Computed values

hexagonal iron germanide by r²SCAN -> G 66 GPa, modulus of elasticity 165 GPa
LiY2TlO [P4/mmm] by r²SCAN -> G 60 GPa, modulus of elasticity 144 GPa
C14 ScFe2 [P63/mmc] by r²SCAN -> G 55 GPa, modulus of elasticity 142 GPa
LaGdO2 [R-3m] by r2SCAN+rVV10 -> G 83 GPa, modulus of elasticity 206 GPa
Be2Ge2As3P [C2] by r²SCAN -> G 61 GPa, modulus of elasticity 147 GPa
ZrGe2 (zirconium digermanide) [Cmcm] by r²SCAN -> G 80 GPa, modulus of elasticity 194 GPa
Mg2SeS [R-3m] by r2SCAN+rVV10 -> G 53 GPa, modulus of elasticity 128 GPa
Ba2VO4 [P21/c] by r²SCAN -> G 33 GPa, modulus of elasticity 85 GPa
Ca2RuH4 [Cmcm] by r²SCAN -> G 34 GPa, modulus of elasticity 84 GPa
ZrP2Se6 [R3] by r²SCAN -> G 8 GPa, modulus of elasticity 21 GPa
PrTiGe [P4/nmm] by LDA -> G 11 GPa, modulus of elasticity 31 GPa
MgSO4 (magnesium sulfate) [Cmcm] by r²SCAN -> G 56 GPa, modulus of elasticity 134 GPa
TiTaSi [I4/mmm] by r²SCAN -> G 93 GPa, modulus of elasticity 239 GPa
Co8Cu [I4/mmm] by r²SCAN -> G 92 GPa, modulus of elasticity 240 GPa
Ge4SiS6 [Cc] by r2SCAN+rVV10 -> G 8 GPa, modulus of elasticity 20 GPa
Cu7Mn11O24 [P1] by r2SCAN+U -> G 55 GPa, modulus of elasticity 149 GPa
CaNiH3 [Pm-3m] by r²SCAN -> G 60 GPa, modulus of elasticity 151 GPa
RuSi2 [Cmce] by r²SCAN -> G 123 GPa, modulus of elasticity 306 GPa
In5SnSb3Te [P1] by r2SCAN+rVV10 -> G 20 GPa, modulus of elasticity 52 GPa
CaGeTe2 [Pm] by r²SCAN -> G 18 GPa, modulus of elasticity 46 GPa
MgCoGe [P4/nmm] by r2SCAN+rVV10 -> G 58 GPa, modulus of elasticity 144 GPa
1T-ZrSe2 [P-3m1] by r2SCAN+rVV10 -> G 24 GPa, modulus of elasticity 58 GPa
yavapaiite-type BaTi(PO4)2 by r2SCAN+rVV10 -> G 47.5 GPa, modulus of elasticity 117 GPa
RbInTe2 [I4/mcm] by r²SCAN -> G 11 GPa, modulus of elasticity 27 GPa
Ti3SnO8 [P2] by r2SCAN+U+rVV10 -> G 96 GPa, modulus of elasticity 251 GPa
antifluorite sodium telluride by r2SCAN+rVV10 -> G 12 GPa, modulus of elasticity 31 GPa
Mg2Ir6B [Fm-3m] by r²SCAN -> G 109 GPa, modulus of elasticity 285 GPa
Be2TeSe [I-42d] by r²SCAN -> G 49 GPa, modulus of elasticity 119 GPa
Fe2CuSn2 [Pmma] by r²SCAN -> G 55 GPa, modulus of elasticity 139 GPa
YTi4N6 [C2] by r²SCAN -> G 121 GPa, modulus of elasticity 294 GPa
Ti3C2N [P-3m1] by r²SCAN -> G 212 GPa, modulus of elasticity 507 GPa
Ca2MnF6 [P-3m1] by r2SCAN+U -> G 40 GPa, modulus of elasticity 106 GPa